{"compound": "polar o-phase (Pca21) HfO₂ (100) film with 6 layers of metal ions and vacuum on both sides", "system": "polar direction c, strained -1.5% along both in-plane directions, no surface passivation", "method": "one-shot HSE06 on r2SCAN+rVV10 orbitals and geometries", "remark": "not checked against measurements; the k-mesh can miss a band edge", "mean electron affinity χ of the two faces, referenced to the bulk conduction band minimum [eV]": 2.64}